Compound, Symmetry, Method, net spin moment [Bohr magnetons per atom]
Ta2MoCo, Fm-3m, DFT-PBE, 0.24